AlPO<sub>4</sub> (aluminum orthophosphate) [#82]; DFT (r2SCAN); main component V<sub>zz</sub> of the EFG tensor at Al: 0.021 ×10²¹ V/m²; EFG asymmetry parameter η at the Al site: 0.00; size of the Al NMR quadrupolar coupling C<sub>Q</sub>: 0.074 MHz; max. NQR freq. (Al): 0.022 MHz; main component V<sub>zz</sub> of the EFG tensor at P: -0.198 ×10²¹ V/m²; EFG asymmetry parameter η at the P site: 0.00
Ca<sub>2</sub>BrClF<sub>2</sub> [#99]; hybrid DFT (HSE06); computed smallest direct band-gap energy E<sub>g</sub>,dir: 6.79 eV; computed band gap with SOC: 6.62 eV; computed SOC-corrected minimum direct gap: 6.62 eV
Tl<sub>3</sub>GeTe<sub>3</sub> [#2]; r2SCAN+rVV10; formation energy per atom: -0.3 eV atom⁻¹
NaAm(CO<sub>3</sub>)<sub>2</sub> [#26]; DFT (r2SCAN); mean Bader effective charge Q<sub>B</sub> of Na: 0.90 e; mean Bader effective charge Q<sub>B</sub> of Am: 2.21 e; mean Bader effective charge Q<sub>B</sub> of C: 2.36 e; mean Bader effective charge Q<sub>B</sub> of O: -1.31 e
V<sub>6</sub>CrMn<sub>2</sub> [#12]; DFT (r2SCAN); formation energy per atom: -0.1 eV atom⁻¹
Ca<sub>2</sub>NiCuP<sub>2</sub> [#187]; DFT (r2SCAN); ε′(633 nm): 4.8; ε″(633 nm): 8.6
Y<sub>2</sub>SnGe<sub>2</sub> [#65]; DFT (r2SCAN); number of electrons in occupied 4d states per Y atom: 2.1; centroid of the occupied Y 4d PDOS (E<sub>F</sub> = 0): -2.54 eV; number of electrons in occupied 5s states per Sn atom: 1.5; centroid of the occupied Sn 5s PDOS (E<sub>F</sub> = 0): -7.08 eV; number of electrons in occupied 5p states per Sn atom: 2.7; centroid of the occupied Sn 5p PDOS (E<sub>F</sub> = 0): -2.65 eV
SrP<sub>3</sub>N<sub>6</sub>H [#14]; r2SCAN+SOC; spin-orbit-induced spin splitting in the valence band: 0.00 meV; valence-band spin-splitting strength α<sub>v</sub>: 0.00 eV Å; spin splitting Δ<sub>CB</sub>: 0.00 meV; linear spin-splitting coefficient of the conduction band: 0.00 eV Å
C<sub>2</sub>H<sub>6</sub>BiN<sub>9</sub>OS [#2]; r2SCAN+rVV10; number of electrons in occupied 3p states per S atom: 2.7; sulfur 3p band centre (filled states only, valence band top at zero): -4.81 eV
YAgIn<sub>3</sub> [#107]; DFT (r2SCAN); number of electrons in occupied 4d states per Y atom: 2.0; centroid of the occupied Y 4d PDOS (E<sub>F</sub> = 0): -2.06 eV; number of electrons in occupied 4d states per Ag atom: 9.7; centroid of the occupied Ag 4d PDOS (E<sub>F</sub> = 0): -5.75 eV; number of electrons in occupied 5s states per In atom: 1.1; centroid of the occupied In 5s PDOS (E<sub>F</sub> = 0): -6.16 eV
Mn<sub>2</sub>Fe<sub>3</sub>Sb(PO<sub>4</sub>)<sub>6</sub> [#146]; r2SCAN+U; magnetic moment: 0.1 Bohr magnetons per atom
Fe<sub>7</sub>GaAl<sub>4</sub> [#164]; DFT (r2SCAN); logarithmic derivative of the magnetic moment with respect to volume: 0.92; hydrostatic bulk modulus: 135 GPa
Nb<sub>5</sub>Ru<sub>6</sub>Pd [#71]; DFT (r2SCAN); C<sub>abs</sub>/V of a small sphere in water (400–700 nm): 6.5 μm²/μm³; C<sub>abs</sub>/V of a small sphere in water (700–1350 nm): 2.7 μm²/μm³
TaPdGa [#107]; DFT (r2SCAN); mean Bader atomic volume of tantalum: 15.5 Å^3; mean Bader atomic volume of palladium: 17.3 Å^3; mean Bader atomic volume of gallium: 13.5 Å^3
Rb6Pd2O5 [Cm]; DFT (r2SCAN); electron DOS effective mass: 5.6 m0; effective conduction band density of states (300 K): 3.4e+20 per cm³; E<sub>CB2</sub> − E<sub>CB1</sub>: 0.09 eV; effective mass (holes): 15 m0; valence-band density-of-states effective mass: 14 m0; valence band effective density of states N<sub>v</sub> at room temperature: 1.4e+21 per cm³
Ba2BiRuO6 [P63/mmc]; DFT (r2SCAN); Ru-site μ<sub>spin</sub> magnitude (incl. SOC): 1.39 Bohr magnetons